When a neutral Rh-on-Mg antisite (site 2 of 2) in Mg2FeRh4Ge (P4/mmm) (pure-element reservoirs, 32-atom supercell) is calculated with PET-OMat-S (machine-learned potential), the formation energy is 2.0 eV.